| crystal | theory | remark | result |
|---|---|---|---|
| H-elimination step cyclo[C(CC)CHCH(O)CHCHCH]* → cyclo[C(CC)CCH(O)CHCHCH]* + H* on an Mo(111) slab | harmonic transition-state theory on r2SCAN+rVV10//rev-vdW-DF2 | the same calculation in rev-vdW-DF2 missed its lab check on barriers | log10 of the forward rate coefficient in s⁻¹ at 200 °C 6.1; log10 of the forward rate coefficient in s⁻¹ at 300 °C 7.3; log10 of the forward rate coefficient in s⁻¹ at 400 °C 8.2; log10(k_rev/s⁻¹) at 300 °C, per site at unit coverages 3.2 |
| surface reaction CH3CH2OH(ads) + F(ads) → CH3CH2O(ads) + HF(ads) on Ru(0001) | harmonic transition-state theory on RPBE//rev-vdW-DF2 | a lower minimum lies just before the saddle | log10 of the forward rate constant in site⁻¹ s⁻¹ at 200 °C and unit coverages 11.6; log10 of the forward rate constant in site⁻¹ s⁻¹ at 300 °C and unit coverages 11.9; log10 of the forward rate constant in site⁻¹ s⁻¹ at 400 °C and unit coverages 12.0 |